{"formula": "Mg2Ga2O5", "sg": "P63/mmc", "xc": "TASK", "electron effective mass m* [m_e]": 0.33}
{"formula": "ScY2AlGaN5", "sg": "Cm, monoclinic", "xc": "HSE", "electron effective mass m* [m_e]": 0.94}
{"formula": "scandium(III) nitride", "sg": "P42/mnm, tetragonal", "xc": "HSEsol", "electron effective mass m* [m_e]": 0.50}
{"formula": "scandium indium lead chloride (ScInPbCl6)", "sg": "P312, trigonal", "xc": "HSE", "electron effective mass m* [m_e]": 3.06}